{"compound": "ordered Zr0.5Ti0.5Ge(010)", "space_group": "Amm2", "system": "3.9 Å thick layer", "method": "GGA-PBEsol", "remark": "doubtful: it includes the strain energy of another functional's geometry", "surface energy γ [J/m2]": 1.86}
{"compound": "W2MoSi6(001)", "space_group": "C222", "system": "6.6 Å thick layer", "method": "GGA-PBE", "remark": "doubtful: it includes the strain energy of another functional's geometry", "surface energy γ [J/m2]": 2.06}
{"compound": "Ti2VC3", "space_group": "Immm", "system": "(001) surface, 4.5 Å film", "method": "r²SCAN", "remark": "doubtful: it includes the strain energy of another functional's geometry", "surface energy γ [J/m2]": 3.75}
{"compound": "beta-MnB(001)", "system": "8.2 Å thick layer", "method": "MACE-MPA-0 (machine-learned potential)", "surface energy γ [J/m2]": 3.00}
{"compound": "rock-salt MnO(001)", "system": "6.5 Å thick layer", "method": "rigid-ion Morse (force field)", "remark": "not the ground state", "surface energy γ [J/m2]": 0.96}
{"compound": "rock-salt SnSe(001)", "system": "9.0 Å thick layer", "method": "PET-OMat-S (machine-learned potential)", "surface energy γ [J/m2]": 0.18}
{"compound": "rock-salt RbCl", "space_group": "Fm-3m", "system": "(001) surface, 19.6 Å film", "method": "LAK", "remark": "doubtful: it includes the strain energy of another functional's geometry", "surface energy γ [J/m2]": 0.17}
{"compound": "BAl2P2As(100)", "space_group": "Imm2", "system": "7.3 Å thick layer", "method": "PBE+D3(BJ)", "remark": "doubtful: it includes the strain energy of another functional's geometry", "surface energy γ [J/m2]": 1.13}
{"compound": "ordered Hg0.25Mg0.75S0.5Se0.5(11-20)", "space_group": "P3m1", "system": "10.4 Å thick layer", "method": "MACE-MPA-0 (machine-learned potential)", "surface energy γ [J/m2]": 0.37}
{"compound": "Mo2N(10-11)", "space_group": "R-3m", "system": "7.4 Å thick layer", "method": "WC", "remark": "doubtful: it includes the strain energy of another functional's geometry", "surface energy γ [J/m2]": 2.68}
{"compound": "CuAl2", "space_group": "Cmmm", "system": "(010) surface, 11.6 Å film", "method": "PW91", "remark": "doubtful: it includes the strain energy of another functional's geometry", "surface energy γ [J/m2]": 1.01}
{"compound": "CaHgSb(10-10)", "space_group": "P-62m", "system": "13.8 Å thick layer", "method": "PBE+D3", "remark": "doubtful: it includes the strain energy of another functional's geometry", "surface energy γ [J/m2]": 0.40}
{"compound": "CoNiAl2(110)", "space_group": "P4/mmm", "system": "6.0 Å thick layer", "method": "GGA-PBE", "remark": "doubtful: it includes the strain energy of another functional's geometry", "surface energy γ [J/m2]": 1.80}
{"compound": "Li2AgSn2", "space_group": "I41/amd", "system": "(001) surface, 5.0 Å film", "method": "WC", "remark": "doubtful: it includes the strain energy of another functional's geometry", "surface energy γ [J/m2]": 1.00}
{"compound": "ordered Hf0.5Ti1.5N(010)", "space_group": "Amm2", "system": "3.5 Å thick layer", "method": "r²SCAN", "surface energy γ [J/m2]": 2.37}
{"compound": "Pb4Se3Te", "space_group": "C2/m", "system": "(100) surface, 14.3 Å film", "method": "GGA-PBEsol", "remark": "doubtful: the cells may differ in a second way, such as a distortion that only some of them made, so their differences needn't come from the stated change", "surface energy γ [J/m2]": 0.48}